Computed values

We ran HSE on nitrogen substituting for oxygen in α-quartz SiO₂ (total magnetic moment 2 μB for q = +1 and 1 μB for q = 0) (remark: such values missed their lab check) and found that its reorganization energy in charge state +1, from the optimized geometry of charge state 0 is 1.36 eV, its Huang–Rhys S of the final charge state +1 after a vertical transition at the geometry of charge state 0 is 27, its effective phonon energy at charge +1, +1/0 configuration coordinate is 42 meV, its reorganization energy in charge state 0, from the optimized geometry of charge state +1 is 1.60 eV, its Huang–Rhys S of the final charge state 0 after a vertical transition at the geometry of charge state +1 is 30 and its effective phonon energy at charge 0, +1/0 configuration coordinate is 46 meV.

When the removal of one surface atom as NiF2(g) on initially bare NiSi(010), in the setting Pnma, whose b is the shortest axis, after adsorbing 10.6 F per nm² (1.13 nm² cell) is calculated with rev-vdW-DF2//r2SCAN+rVV10 (remark: not checked against measurements; a rebuilt layer, which a real surface needn't reach; an upper bound; the starting surface has a lower form), the E_rem, lowest value among the sites found, any ligands sourced from the surface is 5.21 eV.

We ran CCSD(T)//ωB97X-D3(BJ) on CHF₂CF₂ → CHF₂ + CF₂ (gas phase) (parent molecule: 1,1,2,2-tetrafluoroethyl radical) (remark: not checked against measurements) and found that its BDE at 0 K is 2.27 eV.

We ran PBE0-D3(BJ)/SMD//B3LYP-D4 with no outer waters on the aqueous conversion of [Cr(C2H7NO)(H2O)5]³⁺ (octahedral, quartet, ligand bound by 1 alcohol O, protonated at amine N) to [Cr(C2H8NO)(OH)(H2O)4]³⁺ (octahedral, quartet, ligand bound by 1 alcohol OH, protonated at amine N and coordinated alcohol O) (balanced by liquid water; ligand, in any protonation state: ethanolamine) (remark: not checked against measurements) and found that its standard-state Gibbs free energy change (25 °C) is 0.1 kJ/mol.

We ran PBE0-D3(BJ)//ωB97X-D3(BJ) on the gas-phase reaction Si(CH3)3(NHSi(CH3)3) + C6H5OH → Si(CH3)3(OC6H5) + Si(CH3)3(NH2) (second reactant: a molecular model of a phenolic hydroxyl; surface modeled: an oxidised carbon mask, or a resist) (remark: not checked against measurements) and found that its enthalpy of reaction at 298 K is -29.8 kJ/mol.

When a Ga atom (bonded to 4 O; 3.95 Å from the defect) at an O vacancy (charge 0; the missing O was bonded to 2 In, 1 Ga and 1 Zn; nearest metals In at 1.8 Å, Zn at 1.9 Å, Ga at 2.2 Å, In at 2.7 Å and Zn at 3.2 Å) in amorphous InGaZnO4 is calculated with LAK on r2SCAN geometries (remark: such values missed their lab check; a learned potential made the glass), the ⁷¹Ga quadrupole coupling C_Q (eQV_zz/h) is 25.9 MHz.

We ran r2SCAN+rVV10 on the reaction O-H* + RuO4 → O-RuO3(OH)* on hydroxylated wurtzite ZnO(0001), with 5.6 bridging OH per nm² (1.08 nm² cell) (remark: not checked against measurements; other bonds change too; the polar slab has an unscreened field) and found that its reaction energy to the adsorbed products relative to the separated reactants (annealed surface) is -1.16 eV.

We ran r2SCAN on r2SCAN+rVV10 geometries on a surface Cu atom (bonded to 9 Cu, and to O of the adsorbate; 0.1 Å above the adsorbate-free surface's top heavy atom; one of 6 alike) beside intact adsorbed RuO4 on bare Cu(111) surface (coverage = 1.14/nm2) and found that its ground-state Bader charge of Cu is 0.21 e and its final-state Bader charge of Cu, including the core-hole charge is 0.70 e.

When the reaction Mo(PhEt)2* → Mo(cyclo[C(CHCH3)CHCHCHCHCH])(PhEt)* + H* on Mo(110) precovered with 9.1 H per nm² (1.75 nm² cell, PhEt: ethylbenzene) is calculated with harmonic transition-state theory on r2SCAN+rVV10//rev-vdW-DF2 (remark: the same calculation in rev-vdW-DF2 missed its lab check on clean surfaces' barriers; may be too fast, as any rise to the separated fragments isn't counted), the lg(k_fwd/s⁻¹) at 200 °C is 11.9, the lg(k_fwd/s⁻¹) at 300 °C is 12.1 and the lg(k_fwd/s⁻¹) at 400 °C is 12.3.

We ran transition-state theory on ωB97M-V//r2SCAN+rVV10 on the reaction [C2H3O2]* + RuCp2 → C5H5* + [C2H3O2]Ru(C5H5) (RuCp2 = bis(cyclopentadienyl)ruthenium) at a full inhibitor layer of acetic acid (bound by AcOH + NH2* → C2H3O2* + NH3; 4.3 per nm²) on a-Si₃N₄ surface bearing 4.3 NH₂ groups and 4.3 NH groups per nm² (1.16 nm² surface unit cell, gas-phase pressure of 10 Pa) (remark: not checked against measurements; from a constrained structure, not a true saddle; its edge-sharing tetrahedra may be unusually reactive; one patch of a glass that a learned potential made; the final products' energy is unknown; the slab has a lower form; with estimated vibrations) and found that its lg(r_net / s⁻¹) per site, competing pathways excluded, T = 150 °C is -48.9, its lg(r_net / s⁻¹) per site, competing pathways excluded, T = 250 °C is -39.7 and its lg(r_net / s⁻¹) per site, competing pathways excluded, T = 350 °C is -33.4.

We ran RPBE on diffusion of the Al vacancy in bulk RuAl (remark: the same calculation in r2SCAN missed its lab check; not relaxed in its magnetic state) and found that its migration barrier Em is 2.48 eV.

When an O atom (bonded to 1 In and 2 Ga; 3.40 Å from the defect) at interstitial H (charge +1; as a hydroxyl; nearest metals In at 2.7 Å, Ga at 2.7 Å, In at 2.7 Å, Ga at 2.8 Å and In at 2.9 Å) in In-Ga-O in the amorphous phase (In:Ga at. ratio 1:1) is calculated with LAK on r2SCAN geometries (remark: such values missed their lab check; a learned potential made the glass; includes a lasting rearrangement of the glass), the NQCC C_Q for ¹⁷O is 5.10 MHz.

We ran r²SCAN on H interstitial near the amorphous ZrO₂/amorphous SiO₂ interface (d = 4.6 Å from interface 1 into a-ZrO₂, bonding: 1 O (q = +1), 3 Zr (q = -1), EF = VBM of a-ZrO₂, reference: molecular H₂) (remark: one site in one model; the H stays a proton, with its electrons on the stack's own atoms; not checked against measurements) and found that its defect formation energy E_f for q = 0 is 2.30 eV.

When gaseous SiMe3(OtBu) (name: (tert-butoxy)trimethylsilane) is calculated with ωB97M-V//ωB97X-D3(BJ), the energy of the optimised cation relative to the vertically ionised molecule is -0.45 eV.

We ran r2SCAN molecular dynamics on one impact of a neutral 25 eV H atom on fluorinated m-HfO₂(1̄11) (18.3 F/nm²) (incident along the normal, aimed at a point 0.1 Å from the highest Hf atom, on a line that passes 0.54 Å from F 1.8 Å above the top and 0.10 Å from Hf at the top, slab at 0 K, depths below the host's highest atom, negative above it) (remark: one trajectory, not a mean) and found that its projectile kinetic energy Ek at time 0.1 fs is 25.01 eV, its projectile kinetic energy Ek at time 1 fs is 24.97 eV, its projectile kinetic energy Ek at time 2 fs is 24.62 eV, its projectile kinetic energy Ek at time 2.9 fs is 23.61 eV, its projectile kinetic energy Ek at time 3.9 fs is 17.56 eV and its projectile kinetic energy Ek at time 4.9 fs is 21.86 eV.

When the aqueous cleavage of the B-N bond of B(OH)2-NHBH2 (a cluster model of boron nitride) by acid hydrolysis with H3O⁺ (3 additional explicit H₂O, etchant at 1 mol L⁻¹, associative reaction path) is calculated with ωB97M-V/C-PCM//B3LYP-D4 (remark: this method missed its lab check; probably too high, as the hydronium must stay beside the bond), the ΔGRC relative to isolated reactants (T = 25 °C) is 44.9 kJ/mol, the Gibbs energy of activation Δ‡G for TS1 measured from the isolated reactants (formation of the B-O bond, 25 °C) is 69.7 kJ/mol, the relative free energy ΔG of the adduct IM1 at 25 °C (separated reactants taken as zero) is 72.9 kJ/mol, the G_rel of the 2nd TS (H transfer, 25 °C, reference: reactants at infinite separation) is 110.8 kJ/mol, the relative Gibbs energy of the adduct INT2 (25 °C, separated reactants as zero) is 79.4 kJ/mol and the ΔGPC relative to isolated reactants (T = 25 °C) is 9.7 kJ/mol.